DFT results

formula; symmetry; method; near-Fermi-level density of states (DOS, window half-width ≈ 0.4 eV) [states/eV per atom]
yttrium iridium aluminum boride (Y2Ir6Al3B); P-6m2; LDA; 0.485